We ran r²SCAN+rVV10 on pyridine/Au(111), clean surface (intact molecule, surface coverage 0.86 nm^-2) (remark: the real surface's reconstruction is left out) and found that its shortest bond from adsorbate N to surface Au is 2.32 Å.